Calculated properties

Ge5Si5C2 (space group P1), neutral Ge vacancy (site 2 of 5), 48-atom cell by GFN1-xTB (tight binding) → near-Fermi-level density of states (DOS, window half-width ≈ 0.4 eV) 0.193 states/eV per atom
ordered K0.25Na1.75O (space group Imm2) by hybrid DFT (HSE06) → volume per atom 17.5 A^3/atom
AgInBi (space group Immm), (100) surface, 8.3 Å film by SOGGA → calculated Eg 0.00 eV
ordered Ba1.5Sr0.5SnTe3 (space group P1) by DFT (r2SCAN) (remark: doubtful: the cells may differ in a second way, such as a distortion that only some of them made, so their differences needn't come from the stated change) → volume per atom 40.5 A^3/atom
MoTa5 (space group P-3m1) by PET-OMat-S (machine-learned potential) → isotropic shear modulus μ (Hill approximation) 39.10 GPa, VRH Young's modulus 109.9 GPa, elastic stiffness constant C11 241.9 GPa, elastic stiffness constant C12 172.7 GPa, elastic stiffness constant C13 168.7 GPa, elastic stiffness constant C33 237.9 GPa
ZrKF5 (space group Immm), (001) face, film 9.1 angstroms in thickness by GW (G0W0 from r2SCAN) → calculated Eg^dir 11.32 eV
FeTiSi (space group Pnma), neutral V_Si, vs. pure elements, 24 atoms/cell by DFT (r2SCAN) → formation energy E_f 4.73 eV
Al6Pd5 (space group C2/m) by r2SCAN+rVV10 → near-Fermi-level density of states (DOS, window half-width ≈ 0.4 eV) 0.299 states/eV per atom
VZrCN (space group R-3m), Mn substituting for V, 1 in 8 by AM05 → near-Fermi-level density of states (DOS, window half-width ≈ 0.4 eV) 0.430 states/eV per atom, spin polarization around the Fermi energy -1.81 %, net spin magnetisation per cell 0.426 μB, maximum local spin moment 0.344 μB
Ca2ScCu9 (space group C2/m), (100) surface, 8.2 Å film by DFT (r2SCAN) → near-Fermi-level density of states (DOS, window half-width ≈ 0.2 eV) 0.478 states/eV per atom
Pd2Pt2Ca2P3 (space group I-4m2) by optB88-vdW → near-Fermi-level density of states (DOS, window half-width ≈ 0.2 eV) 0.417 states/eV per atom
ZnMoO4 (space group P2/c), Rh substituting for Mo, 1 in 4 by DFT (r2SCAN) (remark: doubtful: two programs disagree under PBEsol) → substitution energy 7.11 eV
AgS2 (space group P2/c), neutral V_S (site 1 of 2), 24-atom host supercell by HSE12s → calculated widest band gap in the vicinity of the Fermi level 1.422 eV, calculated E_gap (HOMO-LUMO) 0.283 eV
CuMgCa (space group P4/nmm), (100) face, film 8.5 angstroms in thickness by DFT (r2SCAN) → near-Fermi-level density of states (DOS, window half-width ≈ 0.2 eV) 0.529 states/eV per atom
KMnCl3 (space group P4/mbm), (100) surface, 6.9 Å film by DFT (r2SCAN) (remark: not the ground state) → surface formation energy 0.19 J m⁻²
PdCr2Te4 (space group I41/amd) by PBEsol+DMFT → maximum long-time d-shell magnetic moment in the paramagnetic phase 3.184 μB, max. instantaneous d moment 3.432 μB